Simulation summary

At the level of a mean-field microkinetic model on optB88-vdW//rev-vdW-DF2 (worse than guessing on published processes), three-step thermal ALD of Rh on the Rh(100) surface with sequential Rh(CH2CHCH2)3, O3 and H2 exposures (doses: 10 Pa for 2 s then 100 Pa for 10 s then 100 Pa for 10 s, with 5 s purges) (remark: this model missed its lab check; the precursor already loosens a ligand as it lands; the model has no sink for the precursor's carbon, so any that stays limits growth; saturation is unsure, as dense layers rebuild the surface; self-limited growth) shows a net growth per cycle of rhodium at a deposition temperature of 100 °C of 1.4 atoms/nm², a net growth per cycle of rhodium at a deposition temperature of 200 °C of 1.5 atoms/nm², a net growth per cycle of rhodium at a deposition temperature of 300 °C of 1.5 atoms/nm² and a net growth per cycle of rhodium at a deposition temperature of 400 °C of 1.5 atoms/nm².